Simulation summary

TASK on r²SCAN geometries gives 4H-SiC (P63mc) with Ga on 1.56% of the C sites (7.6×10²⁰ cm⁻³) (periodic array of neutral dopants, site beside 4 Si (hexagonal), at the undoped r2SCAN lattice, site symmetry 3m, no spin-orbit coupling) (remark: not checked against measurements; another form is close in energy, and other methods may prefer it) a shift on doping of the lowest level into which the conduction band edge splits (minority spin) of -0.098 eV, a spectral weight of the lowest level into which the conduction band edge splits (minority spin) of 30 %, a shift on doping of the second-lowest level into which the conduction band edge splits (minority spin) of 0.049 eV and a spectral weight of the second-lowest level into which the conduction band edge splits (minority spin) of 66 %.
LAK on r²SCAN geometries predicts that heavily P-doped 4H-SiC (P6_3mc) with 2.78% substitution on the C sublattice (1.3×10²¹ cm⁻³) (ordered neutral h-site dopants, 4 Si neighbors, undoped-host lattice (r2SCAN), site sym. 3m, w/o SOC) (remark: not checked against measurements; another form is close in energy, and other methods may prefer it) has a shift on doping of the lowest level into which the conduction band edge splits of -0.190 eV, a spectral weight of the lowest level into which the conduction band edge splits of 88 %, a shift on doping of the second-lowest level into which the conduction band edge splits of -0.004 eV and a spectral weight of the second-lowest level into which the conduction band edge splits of 10 %.